Calculated properties

Ca3P4Sr2 (space group P21/c)
functional: r2SCAN + SOC
remark: The undoped crystal's own electrons and holes change the coefficient by 10 μV/K or more up to 10¹⁹ per cm³ at 900 K, and the second set's often at heavier doping and lower temperature too. Those values hang on the gap, and on giving electrons and holes the same relaxation time. r2SCAN usually makes a gap too narrow. HSE06 gives these bands a gap of 1.53 eV
undoped conductivity σ divided by scattering time τ at 600 K: 0.00051 ×10¹⁸ per Ω m s
undoped conductivity σ divided by scattering time τ at 900 K: 0.030 ×10¹⁸ per Ω m s